Computed values

Formula  System  Theory  Result
the transition state of the gas-phase oxidative addition Rh(C2H4)2(acac) + NH3 → RhH(C2H4)2(acac)(NH2)  singlet path; acac: acetylacetonate  ωB97X-D3(BJ)  N-H distance (breaking bond) 1.58 Å; N-H Mayer bond order (breaking bond) 0.17; Rh-N distance (forming bond) 2.04 Å; Rh-N Mayer bond order (forming bond) 0.82; Rh-H distance (forming bond) 1.54 Å; Rh-H Mayer bond order (forming bond) 0.60
transition structure for IrH(NH₂)Cl(CO)₃ formation from IrCl(CO)₃ and NH₃ by gas-phase oxidative addition  on the S = 0 spin surface  ωB97X-D3(BJ)  N-H distance (breaking bond) 1.45 Å; N-H Mayer bond order (breaking bond) 0.30; Ir-N distance (forming bond) 2.13 Å; Ir-N Mayer bond order (forming bond) 0.65; Ir-H distance (forming bond) 1.65 Å; Ir-H Mayer bond order (forming bond) 0.61
reactant complex of the gas-phase oxidative addition Rh(Me-amd)(CO) + NH3 → RhH(Me-amd)(NH2)(CO)  singlet; Me-amd: N,N'-dimethylacetamidinate  ωB97X-D3(BJ)  N-H distance (bond that the reaction breaks) 1.02 Å; N-H Mayer bond order (bond that the reaction breaks) 0.97; Rh-N distance (bond that the reaction forms) 2.12 Å; Rh-N Mayer bond order (bond that the reaction forms) 0.41; Rh-H distance (bond that the reaction forms) 2.64 Å; Rh-H Mayer bond order (bond that the reaction forms) 0.00
entrance-channel complex of the gas-phase Ru(CO)₃ + NH₃ → RuH(NH₂)(CO)₃ oxidative addition  multiplicity = 1  ωB97X-D3(BJ)  N-H distance (bond that the reaction breaks) 1.02 Å; N-H Mayer bond order (bond that the reaction breaks) 0.97; Ru-N distance (bond that the reaction forms) 2.20 Å; Ru-N Mayer bond order (bond that the reaction forms) 0.31; Ru-H distance (bond that the reaction forms) 2.70 Å; Ru-H Mayer bond order (bond that the reaction forms) 0.00
reactant complex of the gas-phase oxidative addition Rh(hfac)(CO) + NH3 → RhH(hfac)(NH2)(CO)  singlet; hfac: hexafluoroacetylacetonate  ωB97X-D3(BJ)  N-H distance (bond that the reaction breaks) 1.02 Å; N-H Mayer bond order (bond that the reaction breaks) 0.96; Rh-N distance (bond that the reaction forms) 2.08 Å; Rh-N Mayer bond order (bond that the reaction forms) 0.57; Rh-H distance (bond that the reaction forms) 2.55 Å; Rh-H Mayer bond order (bond that the reaction forms) 0.00
vapor-phase oxidative addition (OA) step IrCl(CO)₃ + NH₃ → IrH(NH₂)Cl(CO)₃  -  ωB97X-D3(BJ)  N-H distance (broken bond, in the product) 2.56 Å; N-H Mayer bond order (broken bond, in the product) 0.00; Ir-N distance (new bond in the product) 2.06 Å; Ir-N Mayer bond order (new bond in the product) 0.82; Ir-H distance (new bond in the product) 1.59 Å; Ir-H Mayer bond order (new bond in the product) 0.79
transition structure for RhH(NH₂)Cl₃ formation from RhCl₃ and NH₃ by gas-phase oxidative addition  via the spin-triplet route  ωB97X-D3(BJ)  N-H distance (breaking bond) 1.67 Å; N-H Mayer bond order (breaking bond) 0.24; Rh-N distance (forming bond) 1.94 Å; Rh-N Mayer bond order (forming bond) 0.82; Rh-H distance (forming bond) 1.55 Å; Rh-H Mayer bond order (forming bond) 0.71
vapor-phase oxidative addition (OA) step MoI₄ + NH₃ → MoH(NH₂)I₄  -  ωB97X-D3(BJ)  N-H distance (broken bond, in the product) 3.15 Å; N-H Mayer bond order (broken bond, in the product) 0.00; Mo-N distance (new bond in the product) 1.87 Å; Mo-N Mayer bond order (new bond in the product) 1.45; Mo-H distance (new bond in the product) 1.67 Å; Mo-H Mayer bond order (new bond in the product) 0.68
transition state of the gas-phase oxidative addition Rh(C2H4)Cp + NH3 → RhH(C2H4)(NH2)Cp  on the S = 0 spin surface  ωB97X-D3(BJ)  N-H distance (breaking bond) 1.57 Å; N-H Mayer bond order (breaking bond) 0.38; Rh-N distance (forming bond) 2.08 Å; Rh-N Mayer bond order (forming bond) 0.56; Rh-H distance (forming bond) 1.55 Å; Rh-H Mayer bond order (forming bond) 0.59
the reactant complex of the gas-phase oxidative addition RuCl2(CO)2 + NH3 → RuH(NH2)Cl2(CO)2  singlet  ωB97X-D3(BJ)  N-H distance (bond that the reaction breaks) 1.02 Å; N-H Mayer bond order (bond that the reaction breaks) 0.96; Ru-N distance (bond that the reaction forms) 2.15 Å; Ru-N Mayer bond order (bond that the reaction forms) 0.42; Ru-H distance (bond that the reaction forms) 2.66 Å; Ru-H Mayer bond order (bond that the reaction forms) 0.00
vapor-phase oxidative addition (OA) step RhCl(CO) + NH₃ → RhH(NH₂)Cl(CO)  -  ωB97X-D3(BJ)  N-H distance (broken bond, in the product) 2.69 Å; N-H Mayer bond order (broken bond, in the product) 0.04; Rh-N distance (new bond in the product) 1.92 Å; Rh-N Mayer bond order (new bond in the product) 1.17; Rh-H distance (new bond in the product) 1.51 Å; Rh-H Mayer bond order (new bond in the product) 0.95